Computed values

crystal, symmetry, system, functional, a-axis lattice constant [Å], b-axis length [Å], cell parameter along the c axis [Å], mean dopant–neighbour distance over the 6 closest atoms [Å], lattice volume change on a per-atom basis [%]
NbZrHf₂N₄, Pmm2, "Ta on the Nb site, on 1 of 4 sublattice sites", r2SCAN meta-GGA, 3.191, 4.511, 6.398, 2.252, -0.190